Calculated properties

compound, space group, system, theory, remark, principal ⁹¹Zr hyperfine value (smallest in size) [MHz], principal ⁹¹Zr hyperfine value (middle in size) [MHz], principal ⁹¹Zr hyperfine value (largest in size) [MHz]
monoclinic zirconium(IV) oxide, -, "complex of Ti on the Zr site and C on the O site, charge -1, spin 1/2, on the O site with 4 Zr at a mean 2.21 Å, about C1 symmetry, nucleus: Zr with 6 O at 2.04 to 2.32 Å and 1 C at 2.26 Å, 2.26 Å from the atom with the most spin", DFT-HSE06, hardly checked against measurements for such a metal; this charge is never the stable one; the isotropic part is numerically unsure by about 3 MHz; the isotropic part lacks core polarization, -18.3, -20.8, -35.7
tetragonal zirconium(IV) silicate (ZrSiO₄), #141, "La on the Zr site, charge +1, spin 1, about C1 symmetry, nucleus: Zr with 8 O at 2.05 to 2.31 Å, 2.11 Å from the atom with the most spin", DFT-HSE06, the defect's images may have set the spin's place; the isotropic part is numerically unsure by about 3 MHz; the isotropic part lacks core polarization, 5.04, 5.39, 5.90